First-principles data

Calculations on Fe3Mn2CoO8 (Cm) with DFT-r2SCAN yield a maximum on-site magnetic moment of 3.78 Bohr magnetons, a magnetisation μ0M of 0.55 T and a FM stabilisation energy against the most favourable competing order of -238 meV per magnetic atom.

Calculations on NiRuF8 (C2/m) with DFT-r2SCAN (remark: the magnetic order is undecided) yield a maximum on-site magnetic moment of 1.50 Bohr magnetons, a magnetisation μ0M of 0.00 T and a FM stabilisation energy against the most favourable competing order of -21.5 meV per magnetic atom.

Calculations on Co3Ba4O9 (Imm2) with r²SCAN+U yield a maximum on-site magnetic moment of 2.55 Bohr magnetons, a magnetisation μ0M of 0.00 T and a FM stabilisation energy against the most favourable competing order of -18 meV per magnetic atom.

With DFT-PBE, we obtain for Li2Ce2Bi3 (R-3m) a maximum on-site magnetic moment of 0.71 Bohr magnetons, a magnetisation μ0M of 0.00 T, an absolute value of the spin polarization at EF of 0.0 % and a FM stabilisation energy against the most favourable competing order of -6 meV per magnetic atom.

With DFT-r2SCAN, we obtain for Os4UY3 (Im-3m) a maximum on-site magnetic moment of 1.14 Bohr magnetons, a magnetisation μ0M of 0.00 T, an absolute value of the spin polarization at EF of 0.0 % and a FM stabilisation energy against the most favourable competing order of -53 meV per magnetic atom.

With DFT-r2SCAN, we obtain for CrMnRbTe2 (I-4m2) a maximum on-site magnetic moment of 4.17 Bohr magnetons, a magnetisation μ0M of 0.00 T and a FM stabilisation energy against the most favourable competing order of -425 meV per magnetic atom.

With DFT-r2SCAN, we obtain for Gd2ONF (P2/m) a maximum on-site magnetic moment of 6.85 Bohr magnetons, a magnetisation μ0M of 0.00 T and a FM stabilisation energy against the most favourable competing order of -5 meV per magnetic atom.

Calculations on Al3GaTi2Zr3 (P63/mcm) with DFT-r2SCAN (remark: the magnetic order is undecided) yield a maximum on-site magnetic moment of 0.72 Bohr magnetons, a magnetisation μ0M of 0.15 T, an absolute value of the spin polarization at EF of 18 % and a FM stabilisation energy against the most favourable competing order of -2 meV per magnetic atom.